DFT results

| formula | symmetry | case | functional | remark | result |
|---|---|---|---|---|---|
| CdPt2Si2 | C2/m, no. 12 | - | DFT-r2SCAN | - | lowest optical phonon at the zone centre (negative if imaginary) 60.25 cm⁻¹ |
| LaGa6Si | P4/mmm | on the lattice of LaGa6Al | BEEF-vdW | doubtful | density of states within about 0.2 eV of the Fermi level 0.427 states/eV per atom |
| LaPd2Al3 | P6/mmm, no. 191 | - | r²SCAN+rVV10 | - | formation energy -0.87 eV/atom |
| YTiS | P4/nmm, no. 129 | - | DFT-PBEsol | - | bulk modulus 98 GPa |